Computed values

| crystal | space group | experimental value | functional | result |
|---|---|---|---|---|
| Ca2Pd3P | R-3m, rhombohedral | - | r2SCAN | density of electronic states at ε_F 0.44 per eV per atom |
| InSe | Pnnm, orthorhombic | - | r2SCAN+rVV10 | atomic volume 26.3 Å^3/atom |
| La2Pd4SnSb3 | P-4m2, tetragonal | - | r2SCAN | atomic volume 22.8 Å^3/atom |
| Ba4Sr4Ca3 | C2/m | - | r2SCAN | average Ba Bader charge 0.40 e; average Sr Bader charge 0.11 e; average Ca Bader charge -0.69 e |
| SrMn6O12 | C2/m, monoclinic | - | r2SCAN+U | shear elastic modulus 56.9 GPa; modulus of elasticity 150 GPa; Poisson coefficient 0.32; mass density 4.89 g/cm³; bulk modulus 125 GPa; universal elastic anisotropy index 1.3 |
| ZnTiAs2O6 | Pm, monoclinic | - | r2SCAN | effective mass m_n* for electrons 10° away from the a axis 2.4 m₀; effective mass of electrons along the crystallographic b axis 3.8 m₀; electron m* at 10° relative to the a–b plane normal 5.1 m₀ |
| WIrP | Pnma | - | r2SCAN | volume-normalized absorption cross section of a small nanosphere in water (400–700 nm) 8.4 μm²/μm³; volume-normalized absorption cross section of a small nanosphere in water (700–1350 nm) 2.1 μm²/μm³ |
| Ta2CuZn3 | P63/mmc | - | r2SCAN | d ln M/d ln V 0.47; bulk modulus 174 GPa |
| CaRh4O8 | R-3m, rhombohedral | - | r2SCAN | real part of the relative permittivity at 633 nm 5.3; imaginary part of the dielectric function at 633 nm 0.64 |
| Tl3Cd2SbO6 | C2/m | - | r2SCAN | theoretical minimum vertical gap between the valence and conduction bands 1.33 eV; theoretical energy gap including spin-orbit interaction 0.91 eV |
| Tl2SrSnCl6 | R3, rhombohedral | - | HSE06 | theoretical electronic band gap 4.00 eV |
| LaMg3 | Fm-3m | - | r2SCAN | color coordinate L* 85; CIE a* -5; CIE 1976 b* coordinate -1; CIELAB chroma C* 5 |
| NpSe4Cl6 | P-1 | - | r2SCAN+rVV10 | average Np Bader charge 2.31 e; average Se Bader charge 0.33 e; average Cl Bader charge -0.61 e |
| Sc4C2TeS | P-6m2, hexagonal | - | r2SCAN | n(Te 5p) per atom summed over filled states 4.6; centroid of the occupied Te 5p PDOS (E_F = 0) -3.55 eV; n(S 3p) per atom summed over filled states 4.8; centroid of the occupied S 3p PDOS (E_F = 0) -4.32 eV |
| Ca2Au4ZnGe3 | P-4m2, tetragonal | - | r2SCAN | average Ca Bader charge 1.47 e; average Au Bader charge -0.91 e; average Zn Bader charge 0.40 e; average Ge Bader charge 0.10 e |
| La2NiMnO6 | C2/m, monoclinic | La2NiMnO6 (double perovskite): ordered moment = 3 μB (ceramic, for Mn, neutron diffraction), ordered moment = 1.9 μB (ceramic, for Ni, neutron diffraction) | HSE06 | magnitude of the largest Mn magnetic moment within atomic spheres 2.72 μB; magnitude of the largest Ni magnetic moment within atomic spheres 1.67 μB |
| C22H12N4 | P-1, triclinic | - | r2SCAN+rVV10 | m_e* (DOS) 5.8 m₀; N_c at 300 K 3.5e+20 cm⁻³; gap to the next-higher conduction band 2.80 eV; hole effective mass m_p* 25 m₀; density of states effective mass of holes 11 m₀; effective density of states for holes at T = 300 K 9e+20 cm⁻³ |
| MgB2O(OH)6 | P42/n, tetragonal | - | r2SCAN | theoretical electronic band gap 6.34 eV |
| Fe2V4O13 | P21/c | Fe2V4O13 (phase not stated): density = 3.12 g/cm³ (crystalline phase) | r2SCAN+U | energy above the convex hull 0.0 meV per atom; mass density 3.10 g/cm³ |
| H2TeO4 | Pc, monoclinic | - | r2SCAN+rVV10 shifted to the HSE06 gap | energy at which direct absorption first reaches 1 per micrometre 4.37 eV; theoretical onset energy in excess of the band gap E_g 0.56 eV; energy at which direct absorption first reaches 10 per micrometre 4.88 eV; direct optical absorption coefficient α at λ = 589 nm 0.00 per μm; photovoltaic efficiency limit of a 0.5 μm film from direct optical transitions 0.0 % |
| C17H14N2O4 | P-1, triclinic | - | r2SCAN+rVV10 | E_form -0.19 eV atom⁻¹ |
| La6CO5 | C2/m, monoclinic | - | r2SCAN | E_form -2.63 eV atom⁻¹ |
| Tl3PbCu2F9 | C2/m | - | r2SCAN | E(VB) − E(VB−1) in the spin channel of the valence-band maximum 0.03 eV |
| Nb3SeIBr3Cl3 | P3m1, trigonal | - | r2SCAN+rVV10 shifted to the HSE06 gap | ordinary index n_o at 589 nm (E ⊥ c) 2.37; RI at 589 nm (along c) 2.64 |